DFT results

Q: What does GGA-PBEsol give for BaSrCo3O5 (Amm2)?
A: The compression modulus is 115 GPa.

Task: estimate the rVV10 result for NaVOCl4 (C2) (on the lattice of NaTaOCl4).
Answer: computed bandgap energy 1.1 eV